Al1 Mg4 Sn1 (space group P4/mmm, No. 123), neutral interstitial hydrogen atom (Hᵢ), pure-element reservoirs, 24-atom supercell by MACE-MPA-0 (machine-learned potential) => formation energy 0.03 eV
MnAl5 (space group P6322), neutral Mn-on-Al antisite (site 1 of 3), 36-atom cell by DFT-PBEsol => mean outward shift of the defect site's first shell of neighbours -0.021 Å, largest shift of a host atom 0.122 Å
Fe1 P1 Re1 (space group Pnma, No. 62), (010) surface, 3.7 Å thick by DFT-PBEsol => mean distance to the nearest neighbour 2.331 Å, distance between the film's outermost nuclei 2.541 Å, shortest distance between two atoms 2.278 Å
Cu1 La1 Pd1 Sn2 (space group P4/nmm, No. 129), (100) surface, 4.5 Å thick by MACE-MPA-0 (machine-learned potential) => surface energy 0.80 J/m2
Mo6 Ta2 W1 (space group C2/m, No. 12), (110) surface, 8.4 Å thick by DFT (r2SCAN) => density of states within about 0.2 eV of the Fermi level 0.781 states/eV per atom
C4 Hf1 Nb1 V2 (space group R3m, No. 160) by rev-vdW-DF2 (remark: doubtful: it includes the strain energy of another functional's geometry) => formation energy -0.66 eV/atom
B2 Ga1 P3 (space group P3m1, No. 156), neutral missing phosphorus atom (v_P) (site 5 of 6), pure-element reservoirs, 48-atom supercell by PET-OMAD-S (machine-learned potential) => formation energy 3.06 eV
Ca3RhCu (space group Pmmn), (001) surface, 12.9 Å film by PET-OMAD-S (machine-learned potential) => surface energy 0.62 J/m2
Mg3 Si2 (space group P4/mbm, No. 127) by SCAN+rVV10 => density of states within about 0.4 eV of the Fermi level 0.268 states/eV per atom
Ge1 Ni1 Pd1 (space group P4/nmm, No. 129), substitutional gallium on the nickel site (Ga_Ni), 25% Ga substitution by hybrid DFT (HSE06) => density of states within about 0.4 eV of the Fermi level 0.361 states/eV per atom
Bi2 F8 Fe1 (space group C2/m, No. 12) by r2SCAN+rVV10 => volume 14.3 Å³/atom
Au1 Ca1 Sr2 (space group Pnma, No. 62), (010) surface, 5.2 Å thick by DFT-PBEsol => density of states within about 0.2 eV of the Fermi level 0.957 states/eV per atom
A15 Ti₃Ir, substitutional niobium on the titanium site (Nb_Ti), substituted fraction x = 1/24 by PET-OMat-S (machine-learned potential) => substitution energy 0.14 eV
IrRhZnAl (space group F-43m), (110) surface, 10.5 Å film by DFT (r2SCAN) => mean distance to the nearest neighbour 2.552 Å, distance between the film's outermost nuclei 8.731 Å, shortest distance between two atoms 2.506 Å
monoclinic wolframite-type CuWO4 (space group P2/c) by CAM-B3LYP (remark: not the ground state; doubtful) => calculated widest gap near the Fermi level 6.080 eV [measured: CuWO4 (phase not stated): band gap 2.3 eV (approximate, n-type)]
Sr2Ag3Zn (space group Fmmm) by DFT (r2SCAN) => density of states within about 0.4 eV of the Fermi level 0.494 states/eV per atom